Simulation summary

crystal	space group	theory	real relative permittivity (n² − k²) at 633 nm	Im(ε) at 633 nm
CuSb2	Pnnm	r2SCAN	-21	28
C14 Laves phase Re2Sm	-	r2SCAN	-5.3	28
La2Au3Ga4Sn	P-4m2	r2SCAN	-2.0	23
GaPd4Sn3Y2	P-4m2	r2SCAN	-6.2	11
Mg2PtZn6	P-3m1	r2SCAN	-18	17
MoSiY	Pnma	r2SCAN	6.7	22
IrRhZn2	Fm-3m	r2SCAN	-1.7	9.1
AgAu5Ca4	P4/mmm	r2SCAN	-8.5	10
La5Ni2Te	I4/mcm	r2SCAN	-1.2	15
Al3Au9Sr	C2/m	r2SCAN	-15	15
Hf3Ni4Si2	P-62m	r2SCAN	8.5	26
Ca2Ni3Sn	R-3m	r2SCAN	-6.2	10